First-principles data

formula; space group; theory; remark; harmonic mean of the directional hole effective masses [mₑ]
monoclinic SnK₂I₆; P2₁/c, No. 14; DFT-PBEsol; doubtful; 2.047